Calculated properties

At the r2SCAN with semicore states level, an O atom (bonded to 3 In and 1 Zn at 1.89 to 2.37 Å) in amorphous mixed oxide of indium, gallium and zinc in the atomic proportions 10:1:1 (defect-free, quenched sample 7) (remark: such values missed their lab check; a learned potential made the glass) shows a ¹⁷O quadrupolar coupling constant C_Q of 2.47 MHz.
At the RPBE on rescaled r2SCAN geometries level, sulfur trapped by the nitrogen vacancy in tantalum(III) nitride in P6̄2m, hexagonal (S next to 5 Ta and 2 N) (remark: not checked against measurements; the small cell strains the interstitial, raising its energy) shows an Eb of interstitial S to the vacancy (no ZPE, Eb > 0 for attraction) of 3.62 eV and an Eb(S–vacancy) for interstitial S (positive = bound, incl. r²SCAN ZPE) of 3.62 eV.
According to RPBE ΔSCF on r2SCAN+rVV10 geometries, an O atom (bonded to C; O-C 1.14 Å) of intact adsorbed Ni(CO)4 on pristine NiSi(010) in the Pnma setting with b as the smallest lattice parameter (coverage 0.89 per nm²) (remark: not checked against measurements; the thin slab distorts; the surface is metastable, as it has a lower form; partly dissociated, with a bond stretched by over 18%; at best metastable, as a reacted form is lower; a charge-transfer final state, so the main line may lie higher) has an O 1s binding energy shift relative to O bonded to C in gas-phase Ni(CO)₄ (work function of the adsorbate-free surface added) of -2.41 eV.
At the DD-r2SCAN level, the Ti–C complex (Ti_Zr–C_O) in m-zirconium(IV) oxide (in its lowest form at each charge) (remark: not checked against measurements) shows a relaxation volume in charge state +2 with the Fermi level at the valence band maximum of -3.9 Å^3, a trace of the relaxation volume tensor for q = +2, EF at the CBM of -3.3 Å^3, a ∂E^f/∂ε_biax, (001) plane, tensile ε > 0, q = +2, EF = VBM of 80 meV/% and a formation energy change per unit tensile strain under [100] uniaxial stress, q = +2, EF at the valence band maximum of 19 meV/%.
At the r2SCAN+rVV10 on r2SCAN geometries level, an extra Ir atom in amorphous LaAlO3 (charge 0, mean over cells) (remark: not checked against measurements; a learned potential made the glass) shows a migration barrier over 10 Å from the lowest-energy site of 1.90 eV.
According to binary-encounter-Bethe (BEB) theory on G0W0 levels//ωB97X-D3(BJ), gaseous MnH(CO)2 (name: dicarbonylhydridomanganese) (remark: not checked against measurements; a ground state's spin is unsure) has a total ionization cross section at an incident electron energy of 50 eV of 9.48 Å², a total ionization cross section at an incident electron energy of 70 eV of 10.4 Å², a total ionization cross section at an incident electron energy of 100 eV of 10.5 Å², a total ionization cross section at an incident electron energy of 200 eV of 9.07 Å², a total ionization cross section at an incident electron energy of 500 eV of 5.76 Å² and a total ionization cross section at an incident electron energy of 1000 eV of 3.61 Å².
At the B3LYP-D4/C-PCM level, the earliest intermediate in F⁻ cleavage of Si–N in the SiCN model cluster SiF₃–N(CH₃)₂ (aqueous) (3 further explicit waters, etchant at 1 mol/L, associative path; at this point: adduct) shows a length of the Si–N bond to the leaving group of 1.744 Å.
At the r2SCAN+rVV10 level, the reaction Si-O + H2 → Si-H + H-O of one molecule with one Si-O bond in SiOₓ glass (x = 1.75, simulated as Si₄₀O₇₀) (at one 1.65 Å bond picked for a low transition state, with the attacked Si bonded to 3 O and 1 Si, and the leaving O to 2 Si at an angle of 135° to the bond, in the product) (remark: the glass is a bond-switching model) shows a Bader charge on Si at the site of attack of 2.45 e, a QTAIM charge of the leaving O atom of -1.48 e, a net Bader charge on the reacting molecule's attacking H of -0.64 e and a Bader charge on the transferred H atom of 0.67 e.
At the r2SCAN+rVV10 on rev-vdW-DF2 geometries level, an ordered monolayer of the thiol C11H24S (R-SH → RS* + ½ H2, R = undecyl) on adsorbate-free NiAl(110) (3.46 molecules per nm², 2 per cell) (remark: not checked against measurements) shows a monolayer formation energy per molecule from the uncoated substrate and the vapor (negative values favorable) of -2.12 eV and a WF of the uncoated surface of 4.86 eV.
At the r2SCAN level, an O vacancy near the interface of SiO₂ on the ±c polar faces of 4H-SiC (3.5 Å into the amorphous SiO2 from interface 1, the Si face, (0001), of 4H-SiC against SiO2, total charge 0, reaction: Si-Si + a free H atom → Si• + H-Si, or a bridge of H) (remark: one path at one site in one model; the start is hardly a minimum; the reactants have a lower arrangement; the products have a lower arrangement; not checked against measurements) shows an energy difference between final and initial states, E_f − Ei of -2.03 eV.
According to rev-vdW-DF2, the reaction Al(C2H5)2(hfac)* → Al(C2H5)(hfac)* + C2H5* on Al/Cu-terminated η2-CuAl(001) (axes b < c < a) (hfac: hexafluoroacetylacetonate) has an aluminum-carbon distance in the activated complex (bond being broken) of 2.15 Å, an abs(ν_imag) at the TS, rigid slab of 18 cm^-1, a net Bader charge on the adsorbate in the activated complex of -1.73 e and a zero-point energy contribution to the forward activation barrier of -0.01 eV.
At the HSE06 on r2SCAN geometries level, the N knock-on in boron nitride (hexagonal BN structure, bonded to 3 B, 192-atom cell at 0 K, at r2SCAN+rVV10's lattice, kicked along [0.16 -1 0.84 0.47], 60° from pointing at a bonded neighbour, on a line that passes 1.0 Å from the N atom 4.2 Å ahead, one trajectory after a recoil of 24.8 eV) (remark: not checked against measurements) shows a max. PE over trajectory frames (perfect lattice taken as zero) of 19.81 eV.
At the r2SCAN level, an O atom (bonded to 1 Ga and 2 Zn; 3.73 Å from the defect) at interstitial H (charge +1; as a hydroxyl; nearest metals Ga at 2.5 Å, In at 2.6 Å, Ga at 2.6 Å, In at 2.7 Å and In at 2.8 Å) in amorphous mixed oxide of indium, gallium and zinc in the atomic proportions 3:2:1 (remark: not checked against measurements; a learned potential made the glass; without the cell's charged background, about 0.2 eV higher per unit of positive charge; with the core hole its sign may differ) shows an O 1s BE shift (initial state only) vs. mean O BE of the defect-free film of -0.21 eV and an O 1s binding energy shift in the initial-state approximation, relative to the same atom without the defect of 0.21 eV.
According to PBEsol, the band of the antisymmetric C-H stretch of CH3 bonded to Si and W (2 modes per cell) at the reacting site after the step SiMe3(NMe2) → SiMe3* + NMe2* on adsorbate-free W(110) (1.1 nm² cell) (remark: the product may have lower forms) has a mean bond length ⟨r⟩ of the stretching bonds of 1.103 Å.
According to r2SCAN+rVV10, the etch step *Ru + *F → RuF(g) (the Ru is an adatom, and takes F from the terrace) on Ru(101̄0) with 1.1 F/nm² on the terrace (0.92 nm² cell) (remark: its electronic state is in doubt; r2SCAN+rVV10's magnetism here may be an artefact; the saddle may be that of another motion) has a ΔZPE of the barrier of 0.00 eV.
According to LAK ΔSCF on r2SCAN geometries, a Zr atom (bonded to 6 O at 2.03 to 2.25 Å and 1 F at 2.09 Å; bonded to the added F; 3.2 Å into the orthorhombic Hf0.5Zr0.5O2 from the electrode's outer plane that the polarization points towards) at interstitial F (2.5 Å into the orthorhombic Hf0.5Zr0.5O2 from the electrode's outer plane that the polarization points towards) in a stack of metal–insulator–metal stack of o-Hf₀.₅Zr₀.₅O₂ and two W(001) contacts, enriched in oxygen by 6.0 atoms per nm² (remark: atoms' shifts narrowly missed their lab check; one small model of the interface; the stack has a lower, rebuilt form; includes a wider rearrangement of the stack; a final state screened by an electron from the metal, up to 1 eV under the poorly screened one; the oxide's binding energies are probably too high) has a Zr 3d binding-energy shift from gaseous ZrF₄ (Fermi-level reference for the solid, vacuum-level reference for the gas) of -9.02 eV.